tetragonal BaO2 (I4/mmm), (100) surface, 9.4 Å film by LDA => valence band maximum below the vacuum level 3.0 eV
In6 S2 Se3 Te1, freestanding sheet by PBEsol (remark: doubtful) => valence band maximum below the vacuum level 5.7 eV
CrAlF6 (R-3), (11-20) surface, 5.0 Å film by LDA => valence band maximum below the vacuum level 7.8 eV
Ag2 Mg1 Si1 Te4 (100) (#121), thickness t = 12.6 Å by r²SCAN => valence band maximum below the vacuum level 5.6 eV
Al1 Ge1 P1 Sr2 (010) (#11), thickness t = 4.2 Å by PBEsol => valence band maximum below the vacuum level 2.6 eV
N2 O1 Zr2 (101) (#139), thickness t = 11.3 Å by LDA => valence band maximum below the vacuum level 5.2 eV
LaBiO2Se (P21/m), (110) surface, 10.3 Å film by LAK => valence band maximum below the vacuum level 5.3 eV
I1 Na2 O6 Sc1 (11-20) (#148), thickness t = 11.0 Å by r²SCAN => valence band maximum below the vacuum level 6.5 eV